First-principles data

We ran r2SCAN meta-GGA on HgZn2S3 [#43] and found that its gap slope with pressure is 41.5 meV/GPa, its computed gap slope with log volume is -2.95 eV, its computed least direct gap slope with log volume is -2.95 eV and its hydrostatic bulk modulus is 71.1 GPa.
When Hf6PdCu [#139] is calculated with r2SCAN meta-GGA, the mean Bader basin volume (Hf) is 19.5 Å³, the mean Bader basin volume (Pd) is 22.7 Å³ and the mean Bader basin volume (Cu) is 18.3 Å³.
We ran r2SCAN meta-GGA on Y6Au2Al [#71] and found that its energy of formation is -0.52 eV per atom.
We ran r2SCAN meta-GGA on Au4In3Sn [#25] and found that its field gradient Vzz (Sn) is 5.14 ×10²¹ V/m² and its field gradient's asymmetry (Sn) is 0.95.
When Na3Al2(PO4)2F3 [#36] is calculated with HSE06 hybrid DFT, the computed band gap is 6.75 eV.
We ran r2SCAN meta-GGA on CaHf2N3 [#71] and found that its resistivity times mean free path along worst axis is 36.7 ×10⁻¹⁶ Ω m².
When Ca(AsF6)(BF4) [#62] is calculated with r2SCAN + SOC, the r2SCAN gap with the coupling is 6.32 eV.
When Cu3ZrTe4 [P-43m] is calculated with r2SCAN+rVV10, the mean Bader charge (Cu) is 0.10 e, the mean Bader charge (Zr) is 1.65 e and the mean Bader charge (Te) is -0.49 e.